Simulation summary

formula & symmetry & method & result \\
\hline
CuPt$_4$Sc$_5$ & P4/mmm & r2SCAN & average Bader volume per Sc atom 10.4 Å3; average Bader volume per Pt atom 25.5 Å3; average Bader volume per Cu atom 21.7 Å3 \\
AuTi$_5$Zn$_6$ & Immm & r2SCAN & average Bader volume per Ti atom 12.1 Å3; average Bader volume per Au atom 22.1 Å3; average Bader volume per Zn atom 17.0 Å3 \\
Ba2PdIn7 & P-4m2 & r2SCAN & average Bader volume per Ba atom 29.5 Å3; average Bader volume per Pd atom 27.0 Å3; average Bader volume per In atom 28.7 Å3 \\
Pd$_4$SnSr$_2$Zn$_3$ & P-4m2 & r2SCAN & average Bader volume per Sr atom 18.8 Å3; average Bader volume per Pd atom 23.8 Å3; average Bader volume per Zn atom 16.4 Å3; average Bader volume per Sn atom 22.9 Å3 \\
Cs$_2$Ge$_2$Se$_5$ & C2/c & r²SCAN+rVV10 & average Bader volume per Cs atom 39.5 Å3; average Bader volume per Ge atom 15.6 Å3; average Bader volume per Se atom 40.4 Å3 \\
Fe$_4$IrRh & C2/m & r2SCAN & average Bader volume per Fe atom 10.8 Å3; average Bader volume per Rh atom 16.0 Å3; average Bader volume per Ir atom 18.1 Å3 \\
Cs$_2$PdSTe & Imm2 & r²SCAN+rVV10 & average Bader volume per Cs atom 36.8 Å3; average Bader volume per Pd atom 23.4 Å3; average Bader volume per Te atom 39.4 Å3; average Bader volume per S atom 29.8 Å3 \\
CaCu$_4$Sn$_2$ & I4/mcm & r2SCAN & average Bader volume per Ca atom 15.2 Å3; average Bader volume per Cu atom 15.1 Å3; average Bader volume per Sn atom 24.5 Å3 \\
AlF$_4$K & P2$_1$/m & r2SCAN & average Bader volume per K atom 18.8 Å3; average Bader volume per Al atom 3.0 Å3; average Bader volume per F atom 14.4 Å3 \\
Ba3CuU2S9 & Cm & r²SCAN+rVV10 & average Bader volume per Ba atom 27.7 Å3; average Bader volume per Cu atom 10.5 Å3; average Bader volume per U atom 17.6 Å3; average Bader volume per S atom 27.9 Å3 \\
Cu$_8$FeO$_{22}$Sr$_6$Y$_3$ & P2/m & r²SCAN+U & average Bader volume per Sr atom 16.2 Å3; average Bader volume per Y atom 11.7 Å3; average Bader volume per Cu atom 9.7 Å3; average Bader volume per Fe atom 6.7 Å3; average Bader volume per O atom 12.3 Å3 \\
Au$_3$Zr$_5$ & P6$_3$/mcm & r2SCAN & average Bader volume per Zr atom 16.7 Å3; average Bader volume per Au atom 27.7 Å3 \\
AgRhS$_2$ & P6$_3$/mmc & r2SCAN & average Bader volume per Ag atom 24.7 Å3; average Bader volume per Rh atom 13.8 Å3; average Bader volume per S atom 19.4 Å3 \\
CsNa4Ag3F12 & Im-3 & r2SCAN & average Bader volume per Cs atom 30.2 Å3; average Bader volume per Na atom 7.8 Å3; average Bader volume per Ag atom 16.4 Å3; average Bader volume per F atom 15.0 Å3 \\
Co$_2$Ni$_4$P$_6$Sr$_3$ & Immm & r2SCAN & average Bader volume per Sr atom 18.0 Å3; average Bader volume per Co atom 11.9 Å3; average Bader volume per Ni atom 12.1 Å3; average Bader volume per P atom 20.8 Å3 \\
Al$_4$PdSi & R-3m & r2SCAN & average Bader volume per Pd atom 35.8 Å3; average Bader volume per Al atom 9.2 Å3; average Bader volume per Si atom 32.4 Å3 \\
Na2YNpSe4 & P2/m & r²SCAN+rVV10 & average Bader volume per Na atom 9.6 Å3; average Bader volume per Y atom 15.3 Å3; average Bader volume per Np atom 21.8 Å3; average Bader volume per Se atom 37.7 Å3 \\
Co$_5$Y$_2$Zn$_5$ & Pmmm & r2SCAN & average Bader volume per Y atom 15.2 Å3; average Bader volume per Co atom 15.3 Å3; average Bader volume per Zn atom 14.6 Å3 \\
HfMgZn$_2$ & P4/mmm & r2SCAN & average Bader volume per Mg atom 6.3 Å3; average Bader volume per Hf atom 16.8 Å3; average Bader volume per Zn atom 23.2 Å3 \\
CsOH·3H2O & P21/c & r²SCAN+rVV10 & average Bader volume per Cs atom 36.9 Å3; average Bader volume per O atom 18.3 Å3; average Bader volume per H atom 1.6 Å3 \\
AgBiSe$_2$ & I4$_1$/amd & r²SCAN+rVV10 & average Bader volume per Ag atom 20.1 Å3; average Bader volume per Bi atom 23.1 Å3; average Bader volume per Se atom 27.5 Å3 \\
CaGa$_2$Mg$_3$ & C2/m & r2SCAN & average Bader volume per Ca atom 16.3 Å3; average Bader volume per Mg atom 9.3 Å3; average Bader volume per Ga atom 46.3 Å3 \\
RhSi$_3$Tb & I4mm & r2SCAN & average Bader volume per Tb atom 16.5 Å3; average Bader volume per Rh atom 21.5 Å3; average Bader volume per Si atom 15.5 Å3 \\
AlMgZn & P-62m & r2SCAN & average Bader volume per Mg atom 6.7 Å3; average Bader volume per Zn atom 29.5 Å3; average Bader volume per Al atom 16.4 Å3 \\